Computed values

According to RPBE, Pt2In2Pb(10-10) [No. 194] has a RPBE adsorption energy of C of 3.63 eV, a ΔE_ads(CH3) at the RPBE level of 0.96 eV and a relative adsorption energy Ead(C) − Ead(CH3) at the RPBE level of 2.67 eV.

According to RPBE, NiRhBi6(001) [No. 12] has a RPBE adsorption energy of C of 4.15 eV, a ΔE_ads(CH3) at the RPBE level of 1.17 eV and a relative adsorption energy Ead(C) − Ead(CH3) at the RPBE level of 2.98 eV.

According to RPBE, ScZrNi2Sn2(001) [No. 115] has a RPBE adsorption energy of C of 2.37 eV.

According to RPBE, the (102) surface of MgPt2Zn [P4/mmm] has a RPBE adsorption energy of C of 3.23 eV, a ΔE_ads(CH3) at the RPBE level of 0.77 eV and a relative adsorption energy Ead(C) − Ead(CH3) at the RPBE level of 2.46 eV.

According to RPBE, the (001) surface of TbZrNi2Sb2 [P-4m2] has a RPBE adsorption energy of C of 2.80 eV.

According to RPBE, Rh2HfSn(110) [No. 225] has a RPBE adsorption energy of C of 2.14 eV.

At the RPBE level, the (10-10) surface of NiPtSb2 [P-3m1] shows a RPBE adsorption energy of C of 4.01 eV, a ΔE_ads(CH3) at the RPBE level of 1.11 eV and a relative adsorption energy Ead(C) − Ead(CH3) at the RPBE level of 2.90 eV.

At the RPBE level, PtB(10-10) [No. 164] shows a RPBE adsorption energy of C of 2.28 eV, a ΔE_ads(CH3) at the RPBE level of 0.19 eV and a relative adsorption energy Ead(C) − Ead(CH3) at the RPBE level of 2.09 eV.

According to RPBE, PaPt6B2(0001) [No. 166] has a RPBE adsorption energy of C of 3.79 eV, a ΔE_ads(CH3) at the RPBE level of 0.73 eV and a relative adsorption energy Ead(C) − Ead(CH3) at the RPBE level of 3.06 eV.

At the RPBE level, Th3Ni2B2C3(001) [No. 139] shows a RPBE adsorption energy of C of 1.43 eV, a RPBE adsorption energy of O of -0.97 eV and a RPBE adsorption energy difference E_ads(C) − E_ads(O) of 2.39 eV.

According to RPBE, PrNiP(10-12) [No. 194] has a RPBE adsorption energy of C of 2.91 eV, a ΔE_ads(CH3) at the RPBE level of 0.23 eV and a relative adsorption energy Ead(C) − Ead(CH3) at the RPBE level of 2.67 eV.

At the RPBE level, half-Heusler TbNiSb(100) [No. 216] shows a RPBE adsorption energy of C of 3.60 eV.

At the RPBE level, Ni2SbTe2(0001) [No. 186] shows a RPBE adsorption energy of C of 4.52 eV, a ΔE_ads(CH3) at the RPBE level of 1.06 eV and a relative adsorption energy Ead(C) − Ead(CH3) at the RPBE level of 3.46 eV.

At the RPBE level, SmNiBi2(001) [No. 11] shows a RPBE adsorption energy of C of 3.70 eV, a ΔE_ads(CH3) at the RPBE level of 0.83 eV and a relative adsorption energy Ead(C) − Ead(CH3) at the RPBE level of 2.87 eV.

At the RPBE level, L11 PtCu(01-12) [No. 166] shows a RPBE adsorption energy of C of 2.57 eV.

According to RPBE, Pd2In3Sn(111) [No. 224] (remark: relaxed again to a volume 8% larger than its try's) has a RPBE adsorption energy of C of 4.57 eV, a ΔE_ads(CH3) at the RPBE level of 0.92 eV and a relative adsorption energy Ead(C) − Ead(CH3) at the RPBE level of 3.65 eV.